Computed values

the reaction Ru(C6H6)(chd)* → Ru(chd)* + C6H6* on Ru(10-15) precovered with 5.9 NH per nm², 1.69 nm² cell, chd: 1,3-cyclohexadiene by rev-vdW-DF2 (remark: the layer rearranges into a higher form than its reference, and a lower one may exist; the search may have missed a lower arrangement of the layer) => Ru-C distance in the transition state (breaking bond) 3.26 Å, magnitude of the transition state's imaginary frequency (rigid slab) 49 cm-1, net Bader charge on the adsorbate in the transition state -0.44 e, zero-point correction to the forward barrier -0.03 eV